Calculated properties

1. BiTiNbO6 (P1): r²SCAN+U calculated minimum direct band gap 2.97 eV
2. TbTiO3 (Pnma): r²SCAN (remark: 4f moments left out) net magnetization 0.2 μ_B/atom
3. HfZr₂N₂H (P3̄m1): r²SCAN+rVV10 (remark: the magnetic order is undecided) net magnetization 0.0 μ_B/atom
4. Hf₃CuGa₃ (Cmcm): r²SCAN shear modulus 69 GPa, modulus of elasticity 178 GPa
5. Sr₅Sn₂Bi (I4/mcm), (1 0 2) surface: GGA-PBEsol specific surface energy 0.6 J m⁻²
6. Co₃Al₂B₂ (Cmmm), (1 0 1) surface: r²SCAN+rVV10 specific surface energy 2.1 J m⁻²
7. CaPtCd₂ (Cmcm), (1 1 2) surface: r²SCAN specific surface energy 0.8 J m⁻²
8. Y₂Se₅O₁₃ (P1̄): r²SCAN+rVV10 atomic volume 14 A^3/atom
9. La3Al4 (Immm), (001) surface: r²SCAN specific surface energy 0.6 J m⁻²
10. CuCdAuSiSe₂S₂ (P2₁): r²SCAN net magnetization 0.0 μ_B/atom
11. La₂Co₂Te (P6₃/mmc): r²SCAN atomic volume 26 A^3/atom
12. Cu₂ZnSiSeS₃ (Cm): r²SCAN+rVV10 atomic volume 18 A^3/atom
13. HfZr₃N₄ (Pm3̄m): r²SCAN ρ_calc 8.84 g cm⁻³, energy relative to competing phases 40 meV/atom, atomization energy per atom 7.24 eV per atom, electronic density of states at the Fermi level N(E_F) 0.32 per eV per atom
14. Pb2O(CO3) (P212121): r²SCAN+rVV10 B_0 31 GPa
15. Zr₂SnO₅ (Pmmn): r²SCAN ρ_calc 5.91 g cm⁻³, energy relative to competing phases 209 meV/atom, atomization energy per atom 6.55 eV per atom
16. Rb₂CO₃ (P2₁/c): r²SCAN enthalpy of formation -1.9 eV per atom; vs experimental value: formation enthalpy -1136 kJ/mol (298 K)
17. TaBSe (Cmcm): r²SCAN+rVV10 shear modulus 53 GPa, modulus of elasticity 131 GPa
18. La₂IrO₆ (P2₁/c), (1 0 2̄) surface: r²SCAN E_vac − E_VBM 6.0 eV
19. Au₂AsP₂ (C2/m): r²SCAN atomic volume 20 A^3/atom
20. YBiTe₃ (R3m): r²SCAN+rVV10 ρ_calc 6.55 g cm⁻³, energy relative to competing phases 26 meV/atom, atomization energy per atom 3.83 eV per atom; vs experimental value: YBiTe3 (Bi2Te2S type, R-3m): density 6.78 g/cm³ (directly measured density)
21. β-GaAlO₃, (1 0 0) surface: r²SCAN E_vac − E_VBM 7.1 eV
22. K₂MgSiO₄ (Pca2₁): HSE06 net magnetization 0.0 μ_B/atom
23. LaAsO₃ (P2₁/m): HSE06 atomic volume 14 A^3/atom
24. Sr3MgTiO6 (R-3c), no spin: r²SCAN calculated minimum direct band gap 3.66 eV